crystal & space group & system & functional & remark & result \\
\hline
Cd3 Te4 Zn1 & I$\bar{4}$2m, #121 & - & DFT (r2SCAN) & - & cell volume per atom 33.2 Å^3/atom \\
La2 N3 Ru1 & Immm, #71 & carbon dopant on a nitrogen site ($\mathrm{C_{N}}$) (next to 2 Ru), 1/15 substitution & HISS & doubtful: the run may have ended in a false, metastable or unconverged electronic or spin state & density of states within about 0.4 eV of the Fermi energy 0.262 states/eV per atom \\
Bi1 Ga1 In6 & P4/mmm, #123 & tin dopant on an indium site ($\mathrm{Sn_{In}}$) (next to 4 Ga and 8 In), 1/24 substitution & PET-MAD-S 1.6 (machine-learned potential) & doubtful: it relaxed to a cell whose proportions differ from the given one's by over 8% & energy of substitution 0.22 eV \\
Br6 Cd1 V2 & - & neutral missing bromine atom ($\mathrm{Va_{Br}}$) (next to 3 V) in a sheet, cell size N$_{atoms}$ = 27 & HISS & not the ground state & CBM depth below vacuum 3.17 eV \\
As1 Hf2 P1(11$\bar{2}$0) surface & P6$_{3}$/mmc, #194 & 7.4 Å thick & DFT (LDA) & - & computed bandgap energy 0.00 eV \\
LiAgGa2S4 & I-4 & - & hybrid DFT (HSE06) & - & computed largest gap near E$_{F}$ 3.249 eV; computed E$_{LUMO}$ − E$_{HOMO}$ 3.249 eV \\
Al7P4As2Sb & R3m & neutral P vacancy (site 3 of 4), 56-atom cell & EV93 & doubtful & net magnetic moment of the simulation cell (spin only) 0.336 μ_B; largest on-site spin moment 0.020 μ_B \\
MoCo2Al & Fm-3m & (110) surface, 6.2 Å film & DFT-PBEsol & - & surface energy 2.26 J m-2 \\
Mo1 V6 & R$\bar{3}$, #148 & - & MACE-MPA-0 (machine-learned potential) & - & C$_{44}$ 61.17 GPa; Poisson's ratio (Hill) 0.409; longitudinal sound velocity v$_{l}$ (polycrystalline) 5.912 km s⁻¹; transverse elastic wave velocity in the polycrystal 2.325 km s⁻¹; θ$_{D}$ from the mean sound velocity 327.8 K \\
Nb3 Si2 & P4/mbm, #127 & - & PBEsol+SOC & - & density of states within about 0.4 eV of the Fermi energy 0.599 states/eV per atom \\
Co1 Fe2 Pt3 & Cmmm, #65 & - & SevenNet-0 (machine-learned potential) & - & formation energy per atom -0.11 eV/atom \\
Mg2 Se5 Zn3(100) surface & I$\bar{4}$m2, #119 & 8.1 Å thick & DFT (r2SCAN) & - & surface energy 0.45 J m-2 \\
Ge5 Si1 V3 & C2, #5 & - & OFR2 & doubtful: it includes the strain energy of another functional's geometry & mixing energy relative to VSi$_{2}$ and VGe$_{2}$ in the P6222 structure 15.91 meV/atom \\
Al2 Ga1 P1 Sb2(100) surface & Imm2, #44 & 4.2 Å thick & MS1 & doubtful: it includes the strain energy of another functional's geometry & surface energy 0.52 J m-2 \\
beta1-trinickel silicide & - & iridium dopant on a nickel site ($\mathrm{Ir_{Ni}}$), 1/24 substitution & DFT-PBEsol & - & density of states within about 0.4 eV of the Fermi energy 0.678 states/eV per atom \\
Mo1 S8 W1 Zr2 & Pmm2, #25 & selenium dopant on a sulfur site ($\mathrm{Se_{S}}$) (next to 2 Mo and 1 Zr), 1/16 substitution & DFT (r2SCAN) & doubtful: it includes the strain energy of another functional's geometry & energy of substitution 0.22 eV \\
Co1 Ti2(001) surface & I4/mmm, #139 & 9.5 Å thick & BEEF-vdW & - & magnetic moment 0.17 μB/atom \\
Ta3Sn & Pm-3n & As substituting for Sn, 1 in 8 & DFT (r2SCAN) & - & lattice parameter along the a axis 5.274 Å; average bond length at the dopant site (12 nearest neighbors) 2.888 Å; relative change in volume per atom -1.082 % \\
Cd2 Pb2 S1 Se3 & P1, #1 & neutral missing selenium atom ($\mathrm{v_{Se}}$) (site 1 of 3), relative to the pure elements, supercell of 32 atoms & r²SCAN+rVV10 & doubtful: it includes the strain energy of another functional's geometry & formation energy E$_{f}$ 2.81 eV \\
Ni2 Sc2 Zn1 & - & (010)-oriented film, approximately 8 Å thick, indexed in the ordered unit cell, with Pt on the outermost Ni sites & optPBE-vdW & - & work function 4.33 eV \\
Al1 F10 Ga1 Na4 & C2/m, #12 & - & N12-SX & - & computed bandgap energy 8.28 eV \\
Pd2 Pt2 Sn1 & - & (100)-oriented film, ~9 Å thick ({100} of the parent tetragonal lattice), outermost Pd replaced by Cu & hybrid DFT (HSE06) & - & density of states within about 0.2 eV of the Fermi energy 0.305 states/eV per atom \\
Ir3Si & I4/mcm & - & vdW-DF-cx & - & density of states within about 0.4 eV of the Fermi energy 0.617 states/eV per atom \\
Cd1 Se2 Zn1 & R3m, #160 & neutral antisite cadmium on the zinc sublattice ($\mathrm{Cd_{Zn}}$) (site 1 of 2), relative to the pure elements, supercell of 32 atoms & DFT (r2SCAN) & - & formation energy E$_{f}$ 0.16 eV \\
C4 Hf3 W1(010) surface & C2/m, #12 & 6.4 Å thick & DFT-PBEsol & - & work function 3.79 eV \\
orthorhombic beryllium silicon nitride & - & copper dopant on a silicon site ($\mathrm{Cu_{Si}}$), 1/8 substitution & PET-OMat-S (machine-learned potential) & - & energy of substitution 7.63 eV \\
Ti2SiMoC4 & P3m1 & Sb substituting for Si (site 1 of 2), 1 in 6 & DFT-PBEsol & - & density of states within about 0.4 eV of the Fermi energy 0.399 states/eV per atom \\
La1 O6 Sb1 Sn1(11$\bar{2}$0) surface & P312, #149 & 8.0 Å thick & DFT (r2SCAN) & - & mean NN distance 2.004 Å; vertical distance between the film's topmost and bottommost nuclei 7.118 Å; minimum distance between any two atoms 1.896 Å \\
Be2 Cd1 S2 Se1 & Cc, #9 & - & PET-OMAD-S (machine-learned potential) & - & cell volume per atom 17.9 Å^3/atom \\
As2 Ge1 Te4 & R$\bar{3}$m, #166 & - & r²SCAN+rVV10 & doubtful: the gap is so narrow that the bands may be inverted & CBM effective mass 0.05 m_e \\
Mo1 Re1 S3 Te1 & Pm, #6 & freestanding sheet, 1L & rVV10 & - & energy of cleavage 0.51 J m-2 \\
K2 S1 Sb2 Se2 Te1 & P1, #1 & - & PET-OMat-S (machine-learned potential) & - & B$_{0}$ 13 GPa \\